DFT results

At the r²SCAN+DMFT at 600 K with a fixed double counting, paramagnetic, with an assumed rate for phonons level, Mg₂RuIrO₆ (space group R3) (double counting: fixed, bands: r2scan, kelvin: 600) shows a ρ (paramagnetic, DMFT, T = 600 K) of 230 μΩ·cm and a paramagnetic DMFT Seebeck coefficient at 600 K of 17 uV/K.

According to r²SCAN+DMFT at 600 K with a fixed double counting, paramagnetic, with an assumed rate for phonons, ScMnCo₄Al₂ (space group P4/mmm) (double counting: fixed, bands: r2scan, kelvin: 600) has a ρ (paramagnetic, DMFT, T = 600 K) of 237 μΩ·cm.

At the r²SCAN+DMFT at 600 K with J = 0.5 eV and a fixed double counting, paramagnetic, with an assumed rate for phonons level, MnFeGe2 (space group P21) (j: 0.5, double counting: fixed, bands: r2scan, kelvin: 600) shows a ρ (paramagnetic, DMFT, T = 600 K) of 243 μΩ·cm.

According to r²SCAN+DMFT at 600 K with J = 0.5 eV and a fixed double counting, paramagnetic, with an assumed rate for phonons, BaFe2As2 (space group I4/mmm) (j: 0.5, double counting: fixed, bands: r2scan, kelvin: 600) (remark: with mostly assumed scattering) has a ρ (paramagnetic, DMFT, T = 600 K) of 178 μΩ·cm.

According to r²SCAN+DMFT at 600 K with U = 8.5 eV and a fixed double counting, paramagnetic, with an assumed rate for phonons, MnGe5Te6Se (space group R3m) (u: 8.5, double counting: fixed, bands: r2scan, kelvin: 600) (remark: with mostly assumed scattering) has a ρ (paramagnetic, DMFT, T = 600 K) of 172 μΩ·cm and a paramagnetic DMFT Seebeck coefficient at 600 K of 25 uV/K.